Si0.5Ge0.5(001)/SiO2 heterostructure with the Si0.5Ge0.5 epitaxially strained to Si, model's only Si atom bonded to three O and one Si in the Si0.5Ge0.5 in a stack by PBEsol on HSE06 geometries (remark: atoms' shifts narrowly missed their lab check; one small model of the interface; the alloy is an ordered stand-in; the frozen core made Si's shifts 12% too large in test molecules) -> initial-state Si 2p binding-energy shift (relative to the mean line inside the Si0.5Ge0.5) 0.76 eV
nitrided SiO2 on Si0.75Ge0.25(110) strained to Si, model's only Si atom bonded to three O and one H in the amorphous SiO2 in a stack by PBEsol on HSE06 geometries (remark: atoms' shifts narrowly missed their lab check; one small model of the interface; the frozen core made Si's shifts 12% too large in test molecules; includes this model's interface dipole) -> initial-state Si 2p binding-energy shift (relative to the mean line inside the Si0.75Ge0.25) 0.65 eV